First-principles data

According to DFT (r2SCAN), Ba2SmCu3O6 (space group P4/mmm) (remark: 4f levels left out) has a calculated band gap of 0.07 eV.

At the hybrid DFT (HSE06) level, bridgmanite (MgSiO3) shows a calculated band gap of 8.05 eV. Experimentally, MgSiO3 (enstatite, Pbca) has a band gap of 8.8 eV (300 K, normal-incidence specular reflectance).